DFT (r2SCAN) gives AlPd5Ti4 (Pmmm, No. 47) a formation energy from the elements of -0.6 eV per atom.

DFT (r2SCAN) predicts that In5Co2Zr4 (P2/m, No. 10) has a formation energy from the elements of -0.4 eV per atom.